Computed values

## clean Si(111)-2×2 with adatoms, band of the rock of PH2 bonded to Si (one mode per cell) at the reacting site after the step PH3(g) → PH2* + H* (at an adatom and the nearest rest atom (bare Si and bare Si)), 1.5 nm² cell
DFT-PBEsol results
remark: not checked against measurements; the product may have lower forms; rough, from few k-points
in-plane infrared intensity Ix + Iy per cell: 83 km/mol

## bare α-Al2O3(0001), band of the skeletal bend at Al bonded to six O (mixed with the Hf-O stretch of O bonded to three Al and Hf; antisymmetric Al-O stretch of O bonded to three Al and Hf; one mode per cell) at the reacting site after the step HfCl4 → HfCl3* + Cl*, 1.4 nm² cell
r²SCAN+rVV10 results
remark: not checked against measurements; the product may have lower forms
surface-normal component of the infrared intensity per cell: 75 km/mol

## hydroxylated α-cristobalite SiO2(101) (single silanols, 4.9 OH/nm²), band of the bend of OH bonded to Si (mixed with the Si-O stretch of OH bonded to Si; the lower in wavenumber of 2 such; 3 modes per cell) at the reacting site before the step O-H* + Si(nPr)Cl3 → O-Si(nPr)Cl2* + HCl, 1.6 nm² cell
DFT-PBEsol results
remark: not checked against measurements; rough, from few k-points
in-plane infrared intensity Ix + Iy per cell: 250 km/mol

## (NH2 + H)/AlN(10-10) at full coverage (one NH2 atop each surface Al, one H atop each surface N), band of the N-H stretch of weakly hydrogen-bonded NH bonded to three Al (one mode per cell) at the reacting site after the step N-H* + HfCl4 → N-HfCl3* + HCl, 0.9 nm² cell
DFT-PBEsol results
remark: not checked against measurements; the product may have lower forms; rough, from few k-points
in-plane infrared intensity Ix + Iy per cell: 75 km/mol

## otherwise H-covered 4H-SiC(000-1) with bilayer steps, band of the antisymmetric deformation of SiH3 bonded to Si (2 modes per cell) at the reacting site after the step SiH4(g) → SiH3* + H* (at an atom of a step's edge and the lower terrace's nearest (bare Si and bare C); with very narrow terraces), 2.6 nm² cell
DFT-PBEsol results
remark: not checked against measurements; the product may have lower forms
surface-normal component of the infrared intensity per cell: 10 km/mol

## β-Si3N4(0001) surface terminated with 6.0 NH2 and 6.0 NH per nm², band of the rock of NH2 bonded to Si (one mode per cell) at the reacting site before the step N-MoCl4* + NH3 → N-MoCl3(NH2)* + HCl (earlier: MoCl5 binds at N-H and loses Cl as HCl; one surface proton had also moved), 1.5 nm² cell
r²SCAN+rVV10 results
remark: not checked against measurements; less sure, as it couples to atoms that were held
surface-normal component of the infrared intensity per cell: 1.0 km/mol

## germanium (100)-(2×1) surface with one OH group and one hydrogen atom per dimer and the groups lined up on one side of the row, band of the rock of CH2 bonded to C and N (mixed with the rock of CH3 bonded to C; rock of CH3 bonded to N; the higher in wavenumber of 2 such; 2 modes per cell) at the reacting site after the step O-H* + Hf(NEtMe)4 → O-Hf(NEtMe)3* + HNEtMe, 1.3 nm² cell
rev-vdW-DF2 results
remark: not checked against measurements; the product may have lower forms
surface-normal component of the infrared intensity per cell: 10 km/mol

## clean Mo(110) surface, band of the antisymmetric deformation of CH3 bonded to C (2 modes per cell) at the reacting site after the step EtSH → SEt* + H* (EtSH dissociates at a bond to H), 1.1 nm² cell
DFT-PBEsol results
remark: not checked against measurements; the product may have lower forms
surface-normal component of the infrared intensity per cell: 3.8 km/mol

## hydroxylated m-HfO2(-111) (2.3 terminal OH and 2.3 μ-OH per nm²), band of the antisymmetric C-H stretch of CH3 bonded to N (the lower in wavenumber of 2 such; one mode per cell) at the reacting site after the step O-H* + SiMe2(NMe2)2 → O-SiMe2(NMe2)* + HNMe2, 1.3 nm² cell
rev-vdW-DF2 results
remark: not checked against measurements; the product may have lower forms
surface-normal component of the infrared intensity per cell: 4.8 km/mol

## clean Ru(0001) surface, band of the bend of NH bonded to N and two Ru (the higher in wavenumber of 2 such; one mode per cell) at the reacting site after the step N2H4 → NHNH2* + H* (N2H4 dissociates at a bond to H), 1.0 nm² cell
r²SCAN+rVV10 results
remark: not checked against measurements; the product may have lower forms
surface-normal component of the infrared intensity per cell: 0.3 km/mol